Compound	System	Theory	Remark	Lattice thermal conductivity at 300 K with a boundary scattering length of 20 nm [W/m·K]	Lattice thermal conductivity at 300 K with a boundary scattering length of 100 nm [W/m·K]	Lattice thermal conductivity at 300 K with a boundary scattering length of 1000 nm [W/m·K]
4H-silicon carbide	B at the C position, 4H polytype, quasi-cubic (k) C site, charge -1, no free-carrier scattering, 1e20 defects/cm³, averaged over directions	PBEsol (partly with r2SCAN force constants) + T-matrix and Boltzmann transport	the same calculation in r2SCAN missed its lab check on dopants that give free carriers; the defect's scattering is probably a little low; the change in the bonds probably reaches beyond the atoms calculated	30.2	83.7	205